First-principles data

DFT (PBE) run on L10 GaMn finished: lattice parameter a = 2.718 Å, unit-cell parameter c = 3.661 Å, theoretical density = 7.657 g/cm3, average nearest-neighbour interatomic distance = 2.654 Å, closest atom–atom distance = 2.654 Å
DFT (PBE) run on GeSnO4 (P21/c) finished: lattice parameter a = 5.539 Å, unit cell dimension b = 4.692 Å, unit-cell parameter c = 5.553 Å, theoretical density = 6.362 g/cm3, average nearest-neighbour interatomic distance = 1.935 Å, angle β between the conventional lattice vectors a and c = 112.5 degrees
DFT (r2SCAN) run on B2PN (P-4m2, no. 115), Si_B defect, 6.25% Si doping finished: lattice parameter a = 2.949 Å, unit-cell parameter c = 4.135 Å, mean dopant–neighbour distance over the 4 closest atoms = 1.963 Å, volume change per atom = 3.207 %
DFT (PBEsol) run on Zr3CN2 (I4/mmm, no. 139), O_N defect, sublattice concentration 1/10 finished: lattice parameter a = 3.246 Å, unit-cell parameter c = 13.83 Å, mean dopant–neighbour distance over the 6 closest atoms = 2.371 Å, volume change per atom = 0.094 %